First-principles data

When an isolated [001] wire in vacuum, 0.79 nm in diameter, of TiSi₂ (Fddd) (a shortest and c longest, Ti₁₀Si₂₀ per period, 30 atoms in total) is calculated with RPBE on rescaled r2SCAN geometries (remark: partly reconstructed from the ideal cut), the smeared DOS at E_F (Fermi level inside the gap) is 0.184 states/(eV atom).
We ran r2SCAN-D4//ωB97X-D3(BJ) on the gas-phase dissociative ionization e⁻ + MgCl(NMe2) → MgCl + NMe2⁺ + 2 e⁻ (remark: not checked against measurements; a ground state's spin is unsure; the ion is taken intact, though it has a lower isomer) and found that its thermodynamic threshold energy at 0 K is 11.15 eV.
When SiF4 adsorbed on Ru/Si-terminated CsCl-type RuSi(110) is calculated with detailed balance with unit sticking on rev-vdW-DF2 (remark: this method missed its lab check on binding energies), the log10 of the rate constant for desorption in s⁻¹ at 200 °C is 13.2, the log10 of the rate constant for desorption in s⁻¹ at 300 °C is 13.3 and the log10 of the rate constant for desorption in s⁻¹ at 400 °C is 13.4.
When aluminum incorporated on the nitrogen sublattice (Al_N) in Ta₄N₃ (I4/mmm) (ordered alloy, most stable of the symmetry-inequivalent sites) is calculated with r2SCAN (remark: not checked against measurements), the heat of solution of aluminum (references: bulk Al, N₂) is 7.73 eV.
When a surface Cu atom (bonded to H and 9 Cu; level with the adsorbate-free surface's top heavy atom; one of 2 alike) beside reacted AlH3(NEtMe2) (split into C4H13AlN (on Cu) and H (on Cu)) on bare Cu(111) slab (surface concentration Γ = 1.14 nm⁻²) is calculated with r2SCAN on r2SCAN+rVV10 geometries (remark: other products may be lower), the Cu Bader charge (ground state) is 0.07 e, the Cu Bader charge (core-hole state, incl. hole charge) is 0.56 e and the initial-state Cu 2p3/2 CLS range over like atoms (max − min) is 0.08 eV.
When atomic H adsorbed on Al-terminated θ-CuAl2(001) precovered with 2.2 acac per nm² (1.83 nm² cell, acac: acetylacetonate) is calculated with r2SCAN+rVV10//rev-vdW-DF2 (remark: the same calculation in rev-vdW-DF2 missed its lab check on clean surfaces; the layer has a lower arrangement that the search missed; the clean surface's cell may differ in width), the E_ads − E_ads(clean surface), positive if weaker is -0.37 eV.
When antimony incorporated on the tantalum sublattice (Sb_Ta) in ferroelectric LiTaO₃ (R3c) is calculated with DD-RSH-CAM, the nearest-neighbor Sb-O distance (charge state -2) is 2.15 angstrom and the displacement of Sb from the lattice site in charge state -2 is 0.03 angstrom.
We ran r2SCAN + transition-state theory on an O vacancy holding two H in amorphous InGaZnO4 (mean over sites) (remark: a learned potential made the glass; not checked against measurements) and found that its log10 rate constant (s⁻¹) for the lowest-barrier conversion of two metal-bound H into one metal-bound H and a hydroxyl, q = 0, T = 100 °C is -2.4, its log10 rate constant (s⁻¹) for the lowest-barrier conversion of two metal-bound H into one metal-bound H and a hydroxyl, q = 0, T = 250 °C is 2.1 and its log10 rate constant (s⁻¹) for the lowest-barrier conversion of two metal-bound H into one metal-bound H and a hydroxyl, q = 0, T = 400 °C is 4.7.
When the intrinsic-type stacking fault on the (111) plane of InSb (F4̄3m) (ε_∥ = −2% (biaxial, in-plane, tension positive), repeat distance 54 Å) is calculated with r2SCAN (remark: not checked against measurements; a shift away from the gap comes only from the repetition), the calculated bandgap narrowing is 0.000 eV, the VBM shift relative to the perfect crystal is 0.011 eV and the E_CBM − E_CBM(perfect crystal) is 0.011 eV.
When HNMe2 adsorbed on bare Ge(100), with buckled dimers (p(2×2)) (molecular adsorption, coverage 0.78 nm⁻²) is calculated with ωB97M-V//r2SCAN+rVV10 (remark: the same calculation in r2SCAN+rVV10 missed its lab check), the adsorption energy, defined as E(adsorbate/surface) − E(surface) − E(free adsorbate) is -1.73 eV.
We ran r2SCAN on r2SCAN+rVV10 geometries on one Ne atom in fluorosilicate glass (SiOF) with 7% F (modelled as Si36F8O68) (at one cell's lowest site, centred 2.93 Å from the nearest atom of the undisturbed glass, closest contact Ne to O 2.94 Å) (remark: not checked against measurements; the glass is a bond-switching model) and found that its binding energy of the dissolved species in the host (free gas as zero, negative if bound) is -0.06 eV.
When the surface step AlH(N(CH₃)₃)* → AlH* + N(CH₃)₃* on the Al/Rh-terminated RhAl(110) surface is calculated with rev-vdW-DF2 (remark: this method puts whole depositions too far uphill), the ΔE of reaction with adsorbates at infinite separation is 0.27 eV.
We ran r2SCAN+rVV10 on the Ir(111) surface carrying 7.9 adsorbed bromine atoms per nm², with no termination before adsorption (0.76 nm² surface cell) and found that its average Bader charge of added Br at an fcc hollow site, bonded to 3 Ir is -0.10 e and its mean bonded Br–Ir interatomic distance for added bromine occupying an fcc hollow and attached to 3 Ir is 2.536 angstrom.
When a Ga atom (bonded to 4 O; to 5 O without the defect; 2.51 Å from the defect) at an O vacancy (charge 0; the missing O was bonded to 3 Ga; nearest metals Ga at 1.5 Å, Ga at 1.7 Å, Ga at 2.5 Å, In at 3.0 Å and Ga at 3.3 Å) in amorphous In-Ga mixed oxide with a molar In-to-Ga ratio of 1:1 is calculated with r2SCAN (remark: not checked against measurements; a learned potential made the glass; with the core hole its sign may differ), the Ga 1s binding energy shift in the initial-state approximation, relative to the Ga mean in the pristine film is 0.05 eV and the Ga 1s binding energy shift without final-state effects, relative to the same atom in the absence of the defect is 0.33 eV.
We ran r2SCAN on LaNiP (P6₃/mmc) and found that its cell length a is 4.011 angstrom and its c-axis length is 16.516 angstrom.
We ran r2SCAN on an O atom (bonded to 1 In and 3 Zn; 3.28 Å from the defect) at an O vacancy (charge 0; the missing O was bonded to 4 Zn; nearest metals Zn at 1.5 Å, Zn at 1.8 Å, Zn at 1.9 Å, Zn at 3.2 Å and Zn at 3.3 Å) in amorphous indium gallium zinc oxide with an atomic ratio of In:Ga:Zn = 1:1:4 (remark: not checked against measurements; a learned potential made the glass; with the core hole its sign may differ) and found that its O 1s binding energy shift in the initial-state approximation, relative to the O mean in the pristine film is -0.10 eV and its O 1s binding energy shift without final-state effects, relative to the same atom in the absence of the defect is 0.06 eV.
We ran r2SCAN+rVV10 on As on Mo's site in 2H-MoS2 (P63/mmc) and found that its unpaired-spin count for q = 0 is 1, its unpaired-spin count for q = -1 is 0.0, its unpaired-spin count for q = -2 is 1, its local magnetic moment on the As atom in charge state 0, within its PAW sphere is -0.01 μB and its local magnetic moment on the As atom in charge state -2, within its PAW sphere is 0.03 μB.
When a C atom (in a molecule with no bond to the surface; bonded to 3 C) of intact adsorbed benzaldehyde on α-cristobalite SiO₂(101) surface with 4.9 single silanol groups per nm² (surface concentration Γ = 0.61 nm⁻²) is calculated with HSE06 ΔSCF on r2SCAN+rVV10 geometries (remark: its lab check passed, but had no case like this), the C 1s core ionization energy (relative to the vacuum level of the surface with no adsorbate, calibrated using one experimental peak) is 290.88 eV.
When Ni₂ScAl (Fm3̄m) is calculated with r2SCAN (remark: not checked against measurements), the ρλ at constant λ is 8.97 ×10⁻¹⁶ Ω m².
When polar o-ZrO₂ with 18.8% of the cations replaced by Ce (zero pressure, single Zr₂₆Ce₆O₆₄ SQS realization, uniform (no nucleation or domain walls) switching through the tetragonal phase) is calculated with r2SCAN+rVV10, the mean anion travel with respect to the cation sublattice is 0.478 angstrom and the path-averaged dynamical charge of the anion is -1.96 e.
We ran r2SCAN+rVV10 on (cyclopentadienyl)indium adsorbed on amorphous Al2O3 with 7.2 OH per nm² (1.11 nm² cell) (remark: one patch of a glass that a learned potential made; the adsorbed molecule has a nearly broken bond; the slab has a lower form) and found that its closest approach of the molecule's C to any surface Al atom is 2.10 angstrom, its closest approach of the molecule's In to any surface O atom is 2.40 angstrom, its closest approach of the molecule's In to any surface Al atom is 3.33 angstrom, its maximum In-C bond elongation upon adsorption is 70 % and its net QTAIM (Bader) charge of the adsorbed species is 0.02 e.
We ran scalar-relativistic r2SCAN on a neutral C atom interacting with a neutral Lu atom in vacuum (spin-polarized (unrestricted), lowest state found) and found that its difference between the numbers of majority- and minority-spin electrons at 1.2 Å is 1, its difference between the numbers of majority- and minority-spin electrons at 1.3 Å is 1, its difference between the numbers of majority- and minority-spin electrons at 1.4 Å is 1, its difference between the numbers of majority- and minority-spin electrons at 1.5 Å is 1 and its difference between the numbers of majority- and minority-spin electrons at 1.6 Å is 1.
When the etch step (*N)SiF3 + H(g) → *N• + SiHF3(g) (H• breaking the last Si-N back bond, from the Si side; once the site has reacted with 2 HF) on amorphous Si₃N₄ with 4.3 × 10¹⁴ F/cm² and 4.3 × 10¹⁴ NH/cm² (at a site with one Si that starts bonded to F at 1.57, F at 1.58, F at 1.58 and N at 1.67 Å, whose 1.67 Å bond breaks, 1.16 nm² cell) is calculated with r2SCAN+rVV10 (remark: one patch of a glass that a learned potential made; one site of one small amorphous model; the surface is metastable, as it has a lower form), the slab HOMO energy vs. vacuum before the reaction step is -6.19 eV and the vacuum-referenced lowest unoccupied eigenvalue of the slab prior to the step is -1.97 eV.
We ran LAK + defect scattering theory on off-center C on Ni's site in NiAl (Pm-3m) (remark: not checked against measurements) and found that its residual resistivity increase per at.% of defects, dilute limit is 13.2 μΩ cm per at.%.
We ran r2SCAN-D4//ωB97X-D3(BJ) on the gas-phase dissociative electron attachment e⁻ + SiF3(Me-amd) → SiF3 + Me-amd⁻ (Me-amd: N,N'-dimethylacetamidinato) (remark: not checked against measurements) and found that its thermodynamic threshold energy at 0 K is 2.84 eV.
When B on Al's site next to Ge on Al's site in wurtzite AlN (P63mc) (in its lowest form at each charge) is calculated with r2SCAN (remark: not checked against measurements), the lowest eigenvalue of the elastic dipole tensor in charge state +1, with the Fermi level at the VBM (positive for lattice expansion) is -16.8 eV, the intermediate principal component of the defect elastic dipole in charge state +1, Fermi energy at the valence-band maximum, positive for a defect that expands the host is -15.5 eV and the P_1 in the +1 charge state for E_F = E_v (elastic dipole principal values ordered P_1 ≥ P_2 ≥ P_3, positive for dilatation of the crystal) is -5.4 eV.
When monoclinic (P21/c) ZrO2 with Ce on 12.5% of the cation sites, with the dopants clustered on neighbouring sites (stress-free, Zr28Ce4O64 cell) is calculated with PBEsol, the ε_r^S (static, mean) is 22.4, the lowest principal clamped static permittivity ε^S is 19.0, the intermediate principal value of the clamped static dielectric tensor is 23.0 and the highest principal static relative permittivity at constant strain is 25.3.
When an In atom (bonded to 5 O; 3.67 Å from the defect) at an O vacancy (charge 0; the missing O was bonded to 1 In and 3 Zn; nearest metals In at 1.7 Å, Zn at 1.8 Å, Zn at 1.9 Å, Zn at 2.3 Å and Zn at 3.4 Å) in amorphous In-Zn mixed oxide with a molar In-to-Zn ratio of 1:3 is calculated with LAK on r2SCAN geometries (remark: such values missed their lab check, which had only other elements; a learned potential made the glass), the QCC C_Q for In-115 is 301 MHz.
We ran HSE06 on tetragonal (P42/nmc) ZrO2 with Fe on 12.5% of the cation sites and compensating vacancies on 3.12% of the O sites (stress-free, one quasi-random Zr28Fe4O62 cell) (remark: not checked against measurements; the tetragonal cell is distorted, and is tetragonal only on average) and found that its calculated bandgap energy (counting any defect levels) is 3.7 eV.
We ran HSE06 on N on O's site in amorphous In-Zn oxide (In:Zn = 1:1) (at an O site originally bonded to In at 2.08 Å, In at 2.12 Å, In at 2.15 Å, Fermi level at the conduction band minimum, against ½N2 and ½O2) (remark: a learned potential made the glass; not checked against measurements, and a related check on crystals missed; a single hole may be bound too weakly; one site in one model; may include the glass's own relaxation) and found that its E_f (q = 0) is 4.46 eV.
When an O atom (bonded to 2 In, 1 Ga and 1 Zn at 1.85 to 2.31 Å) in amorphous indium gallium zinc oxide with an atomic ratio of In:Ga:Zn = 2:1:1 (defect-free, melt-quenched sample 4) is calculated with r2SCAN (remark: such values missed their lab check; a learned potential made the glass; the sign means little, as η is near 1), the nuclear quadrupole coupling constant C_Q of ¹⁷O is -2.14 MHz and the quadrupolar asymmetry parameter η_Q is 0.94.
When a pair made of gold at a substitutional site and antimony at a substitutional site (Au_Si–Sb_Si) in c-Si (spin magnetic moments of 2 and 1 μB in charge states 0 and -1, respectively) is calculated with HSE06 (remark: the spin is unsure; such energies were too low in their lab check), the vertical emission energy for recombination of a conduction band electron with the defect in charge state 0 is 0.22 eV, the vertical excitation energy from the defect level to the CBM, initial charge state -1 is 0.54 eV, the vertical emission energy for radiative hole capture at charge state -1 is 0.60 eV and the vertical photoionisation energy for hole release from charge state 0 is 0.92 eV.